1. O-vacancy defect near the interface between GeO$_2$ and Ge(001), 0.4 Å into the amorphous GeO2 from interface 1, at a site bonded to 2 Ge: HSE06 (remark: one site in one model; one charge is only metastable; not converged with the cell's size; this method missed its lab check) vertical (Franck–Condon) transition level from charge state +2 to +1, above E$_V$ of Ge 0.35 eV, Franck-Condon shift in the final state of the +2 → +1 charge transition 0.52 eV, mass-weighted displacement ΔQ between charge states +2 and +1 5.6 amu^½ Å